DFT results

We ran r²SCAN on LiCmOSe (P4/nmm) and found that its average volume per atom is 17.8 A^3/atom.

We ran r²SCAN on CoSc3Sn3 (C2/m) and found that its average volume per atom is 21.4 A^3/atom.